Computed values

[r²SCAN on HSE06 geometries] hexagonal La2O3 (space group P-3m1), Ni on La's site, charge -1, spin 1, about C3v symmetry, nucleus: O with 5 La at 2.41 to 2.81 Å, 3.56 Å from the atom with the most spin, mean of 3 alike: C_Q(¹⁷O) = 1.22 MHz, spin density integrated over the atom's Voronoi cell = 0.004 electrons
[r2SCAN] amorphous 1:2:1 indium-gallium-zinc oxide, O atom (bonded to 1 In, 2 Ga and 1 Zn at 1.85 to 2.33 Å), non-defective cell, melt-quench realization 6 (remark: such values missed their lab check; a learned potential made the glass): nuclear quadrupole coupling constant C_Q of ¹⁷O = 4.02 MHz, EFG asymmetry parameter η = 0.36
[B3LYP-D4/C-PCM with no outer waters] [Ge(C3H2O4)2(OH)2]²⁻ dissolved in water, octahedral, singlet, ligand bound by 4 carboxyl O; ligand, in any protonation state: malonate: minimum Ge–O_carboxyl bond distance = 1.941 Å, longest bond distance between Ge and a carboxyl O of the ligand = 1.960 Å, length of the shortest Ge–OH bond = 1.835 Å, longest Ge–O(hydroxide) bond length = 1.841 Å
[r²SCAN on HSE06 geometries] Si-I, complex formed by tellurium at a substitutional site and indium at a substitutional site, charge 0, spin 1/2, about C3v symmetry, nucleus: Si with 3 Si at 2.33 to 2.34 Å and 1 Te at 2.61 Å, with the most spin, mean of 3 alike (remark: the cell is far too small for this state; the isotropic part lacks core polarization): ²⁹Si isotropic hf coupling (A_xx + A_yy + A_zz)/3 = -18.2 MHz, silicon-29 dipolar hyperfine coupling constant (A∥ − A_iso)/2 = -9.10 MHz
[a mean-field microkinetic model on optB88-vdW//rev-vdW-DF2 (worse than guessing on published processes)] thermal atomic layer deposition of RhSi from cyclopentadienylbis(ethylene)rhodium(I) and then Si2H6 on the silicon-terminated RhSi(011) surface (MnP structure, b < a < c), doses: 10 Pa for 2 s then 100 Pa for 10 s, with 5 s purges (remark: this model missed its lab check; the model has no sink for the precursor's carbon, so any that stays limits growth; self-limited growth, with solid C favoured): net GPC (Rh, 300 °C) = 1.2 atoms/nm², net GPC (Si, 300 °C) = 1.6 atoms/nm², net GPC (Rh, 400 °C) = 4.9 atoms/nm², net GPC (Si, 400 °C) = 6.5 atoms/nm²
[HSE06] α-Al2O3 (space group R-3c), Ir on Al's site, charge +1, spin 1/2, about C3 symmetry, nucleus: O with 3 Al at 1.88 to 2.07 Å and 1 Ir at 1.99 Å, 1.99 Å from the atom with the most spin, mean of 3 alike: ¹⁷O hyperfine coupling (A_xx + A_yy + A_zz)/3 = -2.79 MHz, electron–nuclear dipolar coupling constant T for ¹⁷O (A∥ = A_iso + 2T) = -5.93 MHz, C_Q(¹⁷O) = -4.21 MHz, EFG asymmetry parameter η = 0.87, spin density integrated over the atom's Voronoi cell = 0.031 electrons, PAW-sphere p spin population of the atom = 0.020 electrons
[transition-state theory with Eckart tunneling on PW6B95-D3(BJ)//ωB97X-D3(BJ)] bimolecular gas-phase exchange Al(CH3)2Cl + SiH(CH3)3 → AlH(CH3)2 + SiCl(CH3)3 (remark: not checked against measurements): log10 of the high-pressure-limit rate constant (cm³ molecule⁻¹ s⁻¹) at 100 °C = -24.2, log10 of the high-pressure-limit rate constant (cm³ molecule⁻¹ s⁻¹) at 200 °C = -22.4, log10 of the high-pressure-limit rate constant (cm³ molecule⁻¹ s⁻¹) at 300 °C = -21.1, log10 of the high-pressure-limit rate constant (cm³ molecule⁻¹ s⁻¹) at 400 °C = -20.2
[r2SCAN] zircon-type O4SiZr, complex formed by a silicon-site vacancy and fluorine at the oxygen position, in the q = -3 charge state (remark: such values missed their lab check): O 1s binding energy shift relative to defect-free bulk in the initial-state approximation (single atom 3.5 Å from the defect centre) = -0.86 eV, O 1s ΔBE (initial state, defective minus perfect crystal, 2-atom average at 3.7 Å from the defect center) = -0.62 eV, O 1s binding energy shift relative to defect-free bulk in the initial-state approximation (single atom 4.6 Å from the defect centre) = -1.21 eV
[r²SCAN with a full core hole] amorphous 2:1:3 indium-gallium-zinc oxide, O atom (neighbours Ga at 1.91 Å (which has 4 O), Zn at 1.96 Å (4 O), Zn at 2.04 Å (4 O), Zn at 2.07 Å (4 O); 2.21 Å from the defect) at an O vacancy (charge +2; the missing O was bonded to 2 Ga and 2 Zn; nearest metals Ga at 2.1 Å, Zn at 2.2 Å, Zn at 2.4 Å, Ga at 2.4 Å and Zn at 3.2 Å), spectral broadening 1 eV, measured ZnO peak used as the energy calibration standard (remark: such values missed their lab check; a learned potential made the glass): oxygen K-edge XAS onset (0.25 Mb cross-section threshold) = 532.00 eV, centre of gravity of the oxygen K-edge X-ray absorption spectrum over 528–548 eV = 539.00 eV, X-ray absorption peak energy E_p (O K edge, 1st of 3 peaks) = 533.6 eV, energy position of oxygen K-edge XANES peak 2 of 3 = 537.5 eV, oxygen K-edge NEXAFS peak position (3rd peak out of 3) = 544.3 eV
[HSE06 on r²SCAN+rVV10 geometries] unsupported (001) nanosheet comprising 6 cationic layers of orthorhombic Pca21-Hf0.5Zr0.5O2, polar axis: c, cation order: alternating Hf/Zr planes, cell: 1×2 (53 Å²), adsorbates per cell: 3 OH⁻ (positive face) and 3 H⁺ (negative face) (remark: not checked against measurements; includes the effect of the field from its faces' net charge; rough, as the bare film leaves this phase): formation energy per pair of surface charges from the clean film and H2O (negative when energetically favoured) = -1.201 eV
[HSE06 on r²SCAN+rVV10 geometries] γ-InSe (R3m) with As on 3.12% of the Se sites (5.3×10²⁰ cm⁻³), bulk layered crystal, periodic array of neutral dopants, site beside 3 In (in its layer's lower half, along z), at the undoped r2SCAN+rVV10 lattice, site symmetry 3m, no spin-orbit coupling (remark: this method missed its lab check; another form is close in energy, and other methods may prefer it; the mass is rough, as the band is strongly mixed): m*_opt (holes) = 0.528 m₀, unscreened Drude plasma energy = 1.18 eV
[r2SCAN] single Co interstitial in densified amorphous SiO2, charge state 0, ground-state site in each structural model, averaged over models (remark: the glass is a bond-switching model): Bader charge of Co = 0.91 e, spin moment of the whole cell (N↑ − N↓) = 3 μ_B
[r²SCAN on r²SCAN+rVV10 geometries] bare zinc-blende ZnS(110), Mo atom (bonded to 2 O and 2 Cl, and to S of the surface) of intact adsorbed MoO2Cl2, at a coverage of 0.82/nm² (remark: less sure, as electrons probably drifted into a level that the hole pulls down): q_Bader(Mo) with the core hole (hole charge included) = 2.04 e, number of electrons gained by the adsorbate on core-hole formation from Bader analysis, which overestimates the charge transfer = 0.72
[r²SCAN ΔSCF] amorphous In-Ga-Zn oxide (In:Ga:Zn = 1:3:6), O atom (neighbours Ga at 1.83 Å (which has 4 O), Zn at 2.03 Å (4 O), In at 2.10 Å (6 O)), defect-free, quenched sample 7 (remark: not checked against measurements; a learned potential made the glass): XPS chemical shift ΔE_b of the O 1s level relative to its mean in the defect-free film = -0.35 eV
[r²SCAN+rVV10] bare Cu(100) following fluorine adsorption, 7.9 × 10¹⁴ cm⁻² F added, in-plane supercell area: 1.01 nm2: back bonds broken per computational cell = 0
[r²SCAN+rVV10] pristine rutile TiO2(110) after adsorption of 5.2 HBr/nm², in-plane supercell area: 1.15 nm2 (remark: a rebuilt layer, which a real surface needn't reach; sensitive to the slab's thickness): mean O–Ti back-bond length after modification, intact back bonds of surface O bonded to 1 added H = 1.963 Å
[r2SCAN] CoSi2 (space group Fm-3m, cubic), vacancy-mediated hafnium diffusion, starting from Hf_Co + V_Co, lowest-energy pair with Hf moved to the Si site (remark: a structure wasn't relaxed in its final electronic state): QTAIM (Bader) net atomic charge of Hf at the saddle point = 1.39 e, local magnetic moment on Hf in the transition state = 0.01 μ_B, V_rel (saddle point) = 20.4 Å³, shortest Hf–Si separation in the transition-state geometry = 2.48 Å, shortest Hf–Co separation in the transition-state geometry = 2.59 Å
[r2SCAN] Ru (space group P63/mmc, hexagonal), (0001) cleavage with Cu replacing Ru atoms at the fracture plane, 1 Cu per 3 primitive in-plane unit cells (planar density 5.26 × 10¹⁴ cm⁻²), electrically neutral cell, fracture plane between layers initially 2.13 Å apart: decohesion stress at 0.25 Å opening without atomic relaxation = 28.8 GPa, decohesion stress at 0.45 Å opening without atomic relaxation = 35.3 GPa, decohesion stress at 0.52 Å opening without atomic relaxation = 35.7 GPa, decohesion stress at 0.65 Å opening without atomic relaxation = 34.8 GPa, decohesion stress at 0.9 Å opening without atomic relaxation = 30.1 GPa, decohesion stress at 1.4 Å opening without atomic relaxation = 18.2 GPa
[r²SCAN+rVV10] amorphous organosilicate dielectric (SiCOH) averaging 0.33 methyl groups per silicon atom (simulated as Si30C10O55H30), reaction Si-O + HBr → Si-Br + H-O of one molecule with one Si-O bond, at one 1.63 Å bond picked for a low product, with the attacked Si bonded to 3 O and 1 C, and the leaving O to 2 Si at an angle of 151° to the bond, at the transition state (remark: the glass is a bond-switching model): separation between the Si under attack and the departing O = 1.99 Å, Si···Br separation of the attacked centre and the guest molecule's Br = 2.64 Å, distance between the Br of the molecule and the transferred H = 2.00 Å, distance d(O–H) between the leaving and transferred atoms = 1.01 Å
[r2SCAN] hafnon (HfO4Si), complex formed by nitrogen at the oxygen position and fluorine at the oxygen position, charge-state-specific ground-state geometry (remark: not checked against measurements): minimum principal component of the elastic dipole tensor for q = 0 (positive = expansive) = 1.6 eV, median of the three elastic dipole tensor eigenvalues for the defect with charge 0 (positive when the crystal tends to expand) = 2.6 eV, largest principal value of the elastic dipole tensor in charge state 0 (positive for lattice expansion) = 9.3 eV
[ωB97M-V//ωB97X-D3(BJ)] encounter complex in the gas-phase protolytic reaction of SiCl3OH with H2O yielding SiCl2(OH)2 and HCl, in the singlet electronic state (remark: not checked against measurements): H_rel (298 K, separated reactants as zero) = -30.2 kJ mol⁻¹
[r2SCAN] amorphous 3:1:1 indium-gallium-zinc oxide, In atom (bonded to 6 O; 2.69 Å from the defect) at interstitial H (charge -1; as a hydroxyl; nearest metals Zn at 2.3 Å, In at 2.5 Å, Zn at 2.5 Å, In at 2.7 Å and In at 3.0 Å) (remark: such values missed their lab check, which had only other elements; a learned potential made the glass; metals trap two of the electrons, and in HSE06 such forms are almost never as stable as charge +1): ¹¹⁵In quadrupolar coupling constant C_Q = -155 MHz, EFG asymmetry parameter η = 0.53
[r2SCAN] W (space group Im-3m, cubic), ordered substitutional alloy with Au occupying 1/16 of the W sites, neutral W15Au supercell, space group Pm-3m, uniaxial tension along [100], transverse stresses relaxed: lateral strain in the [010] direction at 1% elongation = -0.3 %, lateral strain in the [010] direction at 2.5% elongation = -0.8 %, lateral strain in the [010] direction at 5% elongation = -1.5 %, lateral strain in the [010] direction at 7.5% elongation = -2.3 %, lateral strain in the [010] direction at 10% elongation = -3.2 %, lateral strain in the [010] direction at 12.5% elongation = -4.1 %
[ωB97M-V//ωB97X-D3(BJ)] gas-phase dissociative electron attachment e⁻ + Ti(C5Me5)H3 → TiH3 + C5Me5⁻ (remark: not checked against measurements): 0 K thermochemical threshold energy = 2.53 eV